Computed values

At the LDA level, MnFePtNi in R3m (remark: not the ground state; doubtful: the average over energy may be far from the value at the Fermi level itself, and can even change the other way) shows an electronic DOS in a window of about ±0.4 eV centered on the Fermi energy of 1.650 states/eV per atom.

According to PBE, MnNiSTe in P3m1 (remark: doubtful) has an electronic DOS in a window of about ±0.4 eV centered on the Fermi energy of 0.537 states/eV per atom, a spin polarisation of the electronic states near the Fermi level of 27.88 % and a maximum atom-resolved spin moment of 3.683 Bohr magnetons.

According to r2SCAN, Nb2SSeTe2 in #156 (remark: doubtful) has an electronic DOS in a window of about ±0.4 eV centered on the Fermi energy of 0.725 states/eV per atom.

According to PBEsol, TaNbSi2C4 in #156 (1 + 1 superlattice) has an electronic DOS in a window of about ±0.4 eV centered on the Fermi energy of 0.367 states/eV per atom and a highest Γ-point phonon frequency of the simulation cell of 719.4 1/cm.

According to r2SCAN, V3Mn3Pb2 in P-6m2 (remark: doubtful) has an electronic DOS in a window of about ±0.4 eV centered on the Fermi energy of 0.783 states/eV per atom, a spin polarisation of the electronic states near the Fermi level of 9.04 % and a maximum atom-resolved spin moment of 1.961 Bohr magnetons.

According to LDA, PdPtGeSi in #6 (2 + 2 superlattice) has an electronic DOS in a window of about ±0.4 eV centered on the Fermi energy of 0.262 states/eV per atom.

According to r2SCAN, PtRuNi2Si2Ge2 in #6 (1 + 1 superlattice) has an electronic DOS in a window of about ±0.4 eV centered on the Fermi energy of 0.333 states/eV per atom.

At the r2SCAN level, InGaSbBi in #160 (1 + 1 superlattice) shows an electronic DOS in a window of about ±0.4 eV centered on the Fermi energy of 0.092 states/eV per atom.

According to LDA, TiVO4 in P-421m (2 + 2 superlattice) has an electronic DOS in a window of about ±0.4 eV centered on the Fermi energy of 0.408 states/eV per atom, a spin polarisation of the electronic states near the Fermi level of 74.60 % and a maximum atom-resolved spin moment of 0.712 Bohr magnetons.

According to PBE, Ni2SeS in #187 (1 + 1 superlattice) has an electronic DOS in a window of about ±0.4 eV centered on the Fermi energy of 0.743 states/eV per atom.

According to r2SCAN, TiVGe2Si2 in #3 (2 + 2 superlattice) has an electronic DOS in a window of about ±0.4 eV centered on the Fermi energy of 0.378 states/eV per atom.

According to LDA, FePdNi2 in #123 has an electronic DOS in a window of about ±0.4 eV centered on the Fermi energy of 1.033 states/eV per atom, a spin polarisation of the electronic states near the Fermi level of -61.24 % and a maximum atom-resolved spin moment of 2.907 Bohr magnetons.

According to PBE, Ni4SbPAs2 in Pmm2 (1 + 1 superlattice) has an electronic DOS in a window of about ±0.4 eV centered on the Fermi energy of 0.552 states/eV per atom.

At the LDA level, TiMoC in #156 shows an electronic DOS in a window of about ±0.4 eV centered on the Fermi energy of 0.620 states/eV per atom.

According to PBE, SnPbSi2CGe3 in #25 (1 + 1 superlattice) has an electronic DOS in a window of about ±0.4 eV centered on the Fermi energy of 0.326 states/eV per atom.

At the PBEsol level, Cu4CoNiSn2 in C2/m (2 + 2 superlattice) shows an electronic DOS in a window of about ±0.4 eV centered on the Fermi energy of 0.604 states/eV per atom and a spin polarisation of the electronic states near the Fermi level of -7.55 %.